crystal	space group	system	experiment	functional	remark	result
PbTe	Fm-3m	(110) surface, 4.5 Å film	PbTe (cubic, Fm-3m): electron affinity 4.6 eV (298 K)	DFT-PBE	-	E_vac − E_CBM 3.54 eV
Ag7Li	Fm-3m	indium-for-silver substitution (next to 12 Ag), dopant: In, 14.3%	-	PW91	doubtful	electronic density of states near the Fermi level (within about 0.4 eV) 0.246 states/eV per atom
(11-20)-oriented CoPd surface	R-3m	6.7 Å thick layer	-	DFT-PBE	-	magnetic moment per atom 1.15 Bohr magnetons per atom
(11-20)-oriented WC-type NNb surface	-	7.4 Å thick layer	NNb (phase not stated): work function 3.92 eV	DFT-PBEsol	-	workfunction 4.12 eV
(010)-oriented NiPtV surface	Imm2	5.5 Å thick layer	-	DFT-PBE	-	surface energy σ 2.72 J/m^2
HgCdS2	Cm	Cu substituting for Cd (site 2 of 3), 1 in 9	-	DFT (LDA)	doubtful	cell spin magnetic moment 0.299 Bohr magnetons; maximum site-projected spin moment 0.097 Bohr magnetons
GaInSSe	P3m1	free-standing 2D crystal, 1 layer thick	-	PET-OMAD-S+D3(BJ) (machine-learned potential)	-	energy of cleavage 0.52 J/m^2
Au2P3	C2/m	cadmium-for-gold substitution (2-fold site), on 1 of 12 sublattice sites	-	DFT-r2SCAN	doubtful: it includes the strain energy of another functional's geometry	ΔE_sub 0.62 eV
γ′-Co3Nb	-	neutral missing niobium atom, 32-atom simulation cell	-	DFT-PBEsol	-	mean radial displacement of the defect's first coordination shell (positive outward) -0.105 Å; largest host-atom relaxation distance 0.105 Å
(100)-oriented Ge2LaPd2 surface	I4/mmm	4.3 Å thick layer	-	PET-OMat-S (machine-learned potential)	-	surface energy σ 0.98 J/m^2
Sr2CaF6	P-3m1	(11-20) surface, 7.9 Å film	-	PBE+D3	-	ionisation energy 6.20 eV
Ge2SbInS5	P3m1	-	-	rVV10	-	unit-cell parameter a 3.910 Å; lattice parameter c 15.42 Å; mass density 4.410 g cm⁻³; mean nearest-neighbour distance 2.689 Å; average layer-to-layer distance 15.42 Å